Calculated properties

[HSE06] Ga3Cd2 (#166) (remark: doubtful): density of states N(E) averaged over approximately EF ± 0.2 eV = 0.320 states/eV per atom
[PBEsol] ikunolite (Bi4S3): density of states N(E) averaged over approximately EF ± 0.2 eV = 0.171 states/eV per atom
[PBEsol] RbAgBr3 (I4/m), +3% uniaxial strain along [100], other dimensions held: density of states N(E) averaged over approximately EF ± 0.2 eV = 0.216 states/eV per atom, strain energy per atom = 1.870 meV/atom, applied uniaxial stress (σ > 0 for tension) = 0.732 GPa
[HISS] CdCo2AsP (#107): density of states N(E) averaged over approximately EF ± 0.2 eV = 0.210 states/eV per atom, electron spin polarization in an energy window around EF = 27.79 %, highest spin moment of any atom = 0.939 μ_B